At the r²SCAN level, the (101) surface of K6Pb2O5 (P-1) (ending in KPbO over O) shows a filled surface states above valence top of 0.57 eV, an empty surface states below conduction bottom of 0.83 eV and a tensile surface stress averaged over directions of 0.2 N/m.
According to r²SCAN+rVV10, a (001)-oriented tetragonal CsAgO surface (I4/mmm) (terminated by CsAgO over CsAgO) has a filled surface states above valence top of 0.22 eV and a tensile surface stress averaged over directions of 0.3 N/m.
At the r²SCAN level, the (112) surface of RbReO4 (I41/a) (ending in O over O and O) shows a filled surface states above valence top of 0.17 eV and a tensile surface stress averaged over directions of 0.1 N/m.
According to r²SCAN, a (110)-oriented rock-salt sodium chloride surface (Fm-3m) (terminated by NaCl over NaCl) has a filled surface states above valence top of 0.50 eV, an empty surface states below conduction bottom of 0.26 eV and a tensile surface stress averaged over directions of 0.3 N/m.
According to r²SCAN, a (010)-oriented monoclinic Bi$_4$FeS$_7$ surface (C2/m) (terminated by Bi$_4$FeS$_7$ over Bi$_4$FeS$_7$) has a filled surface states above valence top of 0.28 eV and a tensile surface stress averaged over directions of 0.1 N/m.
According to r²SCAN+U+rVV10, a (111)-oriented triclinic CoAuF$_6$ surface (P-1) (terminated by F (out of CoAuF$_2$) over half a layer of F, half a layer of F, CoAuF (out of CoAuF$_2$) and 2 F) has a filled surface states above valence top of 0.20 eV and a tensile surface stress averaged over directions of 0.1 N/m.
At the r²SCAN level, a (110)-oriented scheelite-type hafnium silicate surface (I4$_1$/a) (terminated by 2 O over HfSi) shows a filled surface states above valence top of 0.98 eV and a tensile surface stress averaged over directions of -0.6 N/m.
At the r²SCAN level, a (101)-oriented tetragonal barium molybdate surface (I4$_1$/amd) (terminated by Ba over 2 O) shows a filled surface states above valence top of 0.15 eV and a tensile surface stress averaged over directions of 0.3 N/m.
At the r²SCAN level, a (001)-oriented monoclinic La$_2$Si$_3$O$_9$ surface (C2/m) (terminated by half a layer of O over 2 O and Si) shows a filled surface states above valence top of 0.54 eV, an empty surface states below conduction bottom of 0.18 eV and a tensile surface stress averaged over directions of 1.8 N/m.
According to r²SCAN, a (102)-oriented orthorhombic barium nitridoborate surface (P2$_1$2$_1$2$_1$) (terminated by half a layer of N over half a layer of Ba, half a layer of N and N) has a filled surface states above valence top of 0.46 eV, an empty surface states below conduction bottom of 0.35 eV and a tensile surface stress averaged over directions of -0.1 N/m.
According to r²SCAN, the (10-10) facet of hexagonal Tb$_3$WO$_6$(BO$_3$) (P6$_3$) (terminated by O over O and O) (remark: 4f levels left out) has a filled surface states above valence top of 1.16 eV and a tensile surface stress averaged over directions of -0.2 N/m.
According to r²SCAN+U, a (110)-oriented monoclinic SrAg$_2$MnV$_2$O$_8$ surface (C2/c) (terminated by O (out of AgVO$_2$) over O, AgO, V, AgVO (out of AgVO$_2$) and O) has a filled surface states above valence top of 0.28 eV and a tensile surface stress averaged over directions of 0.9 N/m.
At the r²SCAN level, a (301)-oriented olivine-type CaYGaO$_4$ surface (terminated by O over O and Ga) shows a filled surface states above valence top of 0.73 eV, an empty surface states below conduction bottom of 0.18 eV and a tensile surface stress averaged over directions of -0.1 N/m.
According to r²SCAN, a (110)-oriented spinel magnesium scandium selenide surface (Fd-3m) (terminated by half a layer of Se over half a layer of Sc, half a layer of Se and MgScSe$_2$) has a filled surface states above valence top of 0.22 eV and a tensile surface stress averaged over directions of -0.1 N/m.
At the r²SCAN level, a (110)-oriented monoclinic bismuth dioxide surface (C2/c) (terminated by half a layer of Bi over O) shows a filled surface states above valence top of 0.63 eV and a tensile surface stress averaged over directions of 0.4 N/m.
According to r²SCAN, a (101)-oriented chalcopyrite beryllium silicon nitride surface (I-42d) (terminated by half a layer of N over Be, N and Si) has a filled surface states above valence top of 2.88 eV, an empty surface states below conduction bottom of 0.62 eV and a tensile surface stress averaged over directions of -2.0 N/m.
At the r²SCAN level, a (001)-oriented tetragonal La$_2$PtO$_2$ surface (I4/mmm) (terminated by half a layer of Pt over La) shows a filled surface states above valence top of 0.15 eV and a tensile surface stress averaged over directions of -1.1 N/m.
At the r²SCAN level, the (100) facet of wakefieldite (yttrium orthovanadate) (terminated by O over YVO$_2$) shows a filled surface states above valence top of 0.36 eV and a tensile surface stress averaged over directions of 1.4 N/m.
At the r²SCAN level, the (010) surface of YNbO2(SeO3)2 (Cmce) (ending in half a plane of O over O) shows a filled surface states above valence top of 0.88 eV, an empty surface states below conduction bottom of 0.80 eV and a tensile surface stress averaged over directions of 0.9 N/m.
At the r²SCAN level, a (001)-oriented monoclinic uranyl iodate surface (P2$_1$/c) (terminated by O over I, half a layer of O and O) shows a filled surface states above valence top of 0.24 eV and a tensile surface stress averaged over directions of -0.1 N/m.
According to r²SCAN+U, a (100)-oriented tetragonal K$_2$V$_3$O$_8$ surface (P4bm) (terminated by O over K) has a filled surface states above valence top of 0.21 eV and a tensile surface stress averaged over directions of 0.9 N/m.
At the r²SCAN level, the (001) surface of Al3O3N (Pnma) (ending in half a plane of Al2O4 over Al) shows a filled surface states above valence top of 0.20 eV, an empty surface states below conduction bottom of 0.46 eV and a tensile surface stress averaged over directions of -0.5 N/m.
According to r²SCAN+rVV10, a (21-30)-oriented hexagonal cesium magnesium bromide surface (P6$_3$/mmc) (terminated by half a layer of Br over Br (out of CsBr), Cs (out of CsBr), half a layer of Br and 2 Mg) has a filled surface states above valence top of 0.38 eV and a tensile surface stress averaged over directions of -0.1 N/m.
At the r²SCAN+rVV10 level, the (110) surface of MgInGaTe4 (I-4) (ending in half a plane of MgGa over Te) shows a filled surface states above valence top of 0.11 eV, an empty surface states below conduction bottom of 0.23 eV and a tensile surface stress averaged over directions of 0.6 N/m.